{"compound": "Langmuir–Hinshelwood step RuF₅* + Si(CH₃)₃* → RuF₄* + SiF(CH₃)₃* on Ru(0001)", "method": "harmonic transition-state theory on RPBE//rev-vdW-DF2", "remark": "a lower minimum lies just before the saddle; further bonds break past the saddle", "log10 of the forward rate constant in s⁻¹ (200 °C, per site at unit coverages)": 5.5, "log10 of the forward rate constant in s⁻¹ (300 °C, per site at unit coverages)": 6.8, "log10 of the forward rate constant in s⁻¹ (400 °C, per site at unit coverages)": 7.7}
{"compound": "*CCCHCHCC + *O → *CCCHCCC + *OH on Mo(321)", "method": "harmonic transition-state theory on rev-vdW-DF2", "remark": "this method missed its lab check on barriers; a much lower path may exist", "log10 of the forward rate constant in s⁻¹ (200 °C, per site at unit coverages)": -7.0, "log10 of the forward rate constant in s⁻¹ (300 °C, per site at unit coverages)": -3.5, "log10 of the forward rate constant in s⁻¹ (400 °C, per site at unit coverages)": -1.0, "log10 of the backward rate constant in s⁻¹ (300 °C, per site at unit coverages)": 3.6}